## Be-doped GaSb (F-43m, 5.5×10²⁰ cm⁻³, 3.12% of Ga sites substituted), periodic array of neutral dopants, at the undoped r2SCAN+rVV10 lattice, no spin-orbit coupling
TASK on r²SCAN geometries results
remark: not checked against measurements
calculated undoped host band gap: 0.891 eV

## titanium-doped 4H-SiC (P6_3mc) containing 1.3×10²¹ cm⁻³ of substitutional Ti_Si (2.78% of that sublattice), periodic array of neutral dopants, site beside 4 C (quasi-cubic), at the undoped r2SCAN lattice, site symmetry 3m, no spin-orbit coupling
HSE06 on r²SCAN geometries results
remark: not checked against measurements
calculated undoped host band gap: 3.137 eV

## GaN:F (P63mc, [F] = 2.7×10²¹ cm⁻³, 6.25% of N sites), periodic array of neutral dopants, at the undoped r2SCAN lattice, site symmetry m, no spin-orbit coupling
HSE06 on r²SCAN geometries results
remark: not checked against measurements
calculated undoped host band gap: 3.199 eV

## Pmc21 MgZnO2 doped with 2.6×10^21 cm^-3 Nb on Mg sites (12.5% substitution), ordered alloy, periodic array of neutral dopants, at the undoped r2SCAN lattice, no spin-orbit coupling
TASK on r²SCAN geometries results
remark: not checked against measurements
calculated undoped host band gap: 3.776 eV

## Pmc21 MgZnO2 doped with 1.3×10^21 cm^-3 Ga on Mg sites (6.25% substitution), ordered alloy, periodic array of neutral dopants, at the undoped r2SCAN lattice, no spin-orbit coupling
DFT (r2SCAN) results
remark: not checked against measurements
calculated undoped host band gap: 2.658 eV

## MgZnO2:Sb (Pmc2₁, No. 26) with Sb substituting for 3.12% of the Zn (6.6×10²⁰ cm⁻³), ordered alloy, periodic array of neutral dopants, at the undoped r2SCAN lattice, site symmetry m, no spin-orbit coupling
DFT (r2SCAN) results
remark: not checked against measurements
calculated undoped host band gap: 2.659 eV

## ZnO:Bi (P63mc, [Bi] = 1.2×10²¹ cm⁻³, 2.78% of Zn sites), periodic array of neutral dopants, at the undoped r2SCAN lattice, no spin-orbit coupling
HSE06 on r²SCAN geometries results
remark: not checked against measurements
calculated undoped host band gap: 2.514 eV

## magnesium-doped 4H-SiC (P6_3mc) containing 1.3×10²¹ cm⁻³ of substitutional Mg_C (2.78% of that sublattice), periodic array of neutral dopants, site beside 4 Si (quasi-cubic), at the undoped r2SCAN lattice, site symmetry 1, no spin-orbit coupling
HSE06 on r²SCAN geometries results
remark: not checked against measurements
calculated undoped host band gap: 3.137 eV

## GaSb (F-43m) with Al on 3.12% of the Ga sites (5.5×10²⁰ cm⁻³), periodic array of neutral dopants, at the undoped r2SCAN+rVV10 lattice, no spin-orbit coupling
DFT (r2SCAN) results
remark: not checked against measurements
calculated undoped host band gap: 0.506 eV
calculated doped-supercell band gap (filled to empty bands, sampled k-points): 0.542 eV

## InGaZnO4 (R3m) with Ti on 4% of the In sites (4.9×10²⁰ cm⁻³), crystal with Ga and Zn in separate layers, periodic array of neutral dopants, at the undoped r2SCAN lattice, no spin-orbit coupling
TASK on r²SCAN geometries results
remark: not checked against measurements
calculated undoped host band gap: 2.669 eV

## N-doped Si (Fd-3m, 2.3×10²⁰ cm⁻³, 0.463 at.% substitutional N), periodic array of neutral dopants, at the undoped r2SCAN lattice, site symmetry 3m, no spin-orbit coupling
DFT (r2SCAN) results
remark: not checked against measurements
calculated undoped host band gap: 0.779 eV

## GaAs (F-43m) with Y on 6.25% of the Ga sites (1.4×10²¹ cm⁻³), periodic array of neutral dopants, at the undoped r2SCAN lattice, no spin-orbit coupling
TASK on r²SCAN geometries results
remark: not checked against measurements
calculated undoped host band gap: 1.537 eV
calculated doped-supercell band gap (filled to empty bands, sampled k-points): 1.752 eV

## Y-doped InP (F-43m, 3.1×10²⁰ cm⁻³, 1.56% of In sites substituted), periodic array of neutral dopants, at the undoped r2SCAN+rVV10 lattice, no spin-orbit coupling
TASK on r²SCAN geometries results
remark: not checked against measurements
calculated undoped host band gap: 1.814 eV
calculated doped-supercell band gap (filled to empty bands, sampled k-points): 1.867 eV

## InN:C (P63mc, [C] = 2.0×10²¹ cm⁻³, 6.25% of In sites), periodic array of neutral dopants, at the undoped r2SCAN lattice, site symmetry m, no spin-orbit coupling
HSE06 on r²SCAN geometries results
remark: not checked against measurements
calculated undoped host band gap: 0.668 eV

## Ce-doped rutile GeO2 (P42/mnm) with 6.25% of the Ge sites substituted (2.2×10²¹ cm⁻³), periodic array of neutral dopants, at the undoped r2SCAN lattice, site symmetry mmm, no spin-orbit coupling
HSE06 on r²SCAN geometries results
remark: not checked against measurements
calculated undoped host band gap: 3.719 eV

## thallium-doped 4H-SiC (P6_3mc) containing 3.0×10²¹ cm⁻³ of substitutional Tl_C (6.25% of that sublattice), periodic array of neutral dopants, site beside 4 Si (hexagonal), at the undoped r2SCAN lattice, site symmetry 3m, no spin-orbit coupling
DFT (r2SCAN) results
remark: not checked against measurements
calculated undoped host band gap: 2.605 eV